| Formula | Symmetry | Theory | ΔHf [eV per atom] | measured |
|---|---|---|---|---|
| cubic perovskite SrTaO3 | - | r2SCAN | -3.1 | - |
| Co1 Mo1 P1 | P-62m | r2SCAN | -0.6 | - |
| I6 Nb1 Sc1 | P2/m | r2SCAN+D4 | -1.0 | - |
| B6 C3 Ce2 Hf1 | P6/mmm | r2SCAN | -0.7 | - |
| Ba1 Ni1 O2 | Ima2 | r2SCAN+U | -1.9 | - |
| ordered K0.5Na0.5NiF3 | R32 | r2SCAN+rVV10 | -2.6 | - |
| Co1 Sc1 Si2 | R-3m | r2SCAN | -0.7 | - |
| thorium sesquisulfide (Th2S3) | Pnma | r2SCAN | -2.2 | formation enthalpy -258.6 kcal/mol (298 K, solution calorimetry) |